Simulation summary

Crystal	Symmetry	System	measured	Theory	Result
β-NiNb$_2$O$_6$	-	-	NiNb2O6 (columbite, Pbcn): static permittivity = 22.6 (ceramic, microwave frequency)	r2SCAN+U, with HSE06's ε∞	total (electronic + ionic) dielectric constant 29.4
SrCuZnAl3	P-6m2	-	-	r2SCAN	r2SCAN resistivity of a square wire of width 8 nm at 300 K 23.9 μΩ·cm
Cu$_3$NiO$_4$	C2/m, #12	-	-	r2SCAN+U	net magnetic moment μ 0.00 μ_B/atom
Ba$_2$SrRuH$_6$O	P4/mbm, #127	-	-	r2SCANh	net magnetic moment μ 0.00 μ_B/atom
Ni2CuZn2Al10	Amm2	-	-	PBEsol	crystallographic density D$_x$ 4.19 g/cm³; decomposition energy (negative if stable) 61 meV atom⁻¹; total DOS at the Fermi energy 0.38 per eV per atom
Sc2O3	R-3c	-	-	r2SCAN	net magnetic moment μ 0.00 μ_B/atom
FeIrO$_2$	R-3m, #166	-	-	r2SCAN+U	shear modulus of elasticity 108 GPa; tensile modulus 280 GPa
Fe3Rh	Pm-3n	-	-	r2SCAN	formation enthalpy -0.08 eV atom⁻¹
ZnAlPSe	R3m, #160	(11-20)-oriented surface	-	r2SCAN	IP 5.98 eV
Ta$_2$NbRu$_3$	Pmma, #51	(0 1 1)-oriented surface	-	r2SCAN	work function 4.01 eV
CdBe2Te3	Cc	-	-	r2SCAN+rVV10	net magnetic moment μ 0.00 μ_B/atom
Cs$_2$BeTiO$_4$	F-43m, #216	-	-	DD-RSH-CAM with spin-orbit coupling	calculated DD-RSH-CAM E$_g$(min. direct) − E$_g$(fundamental) 0.20 eV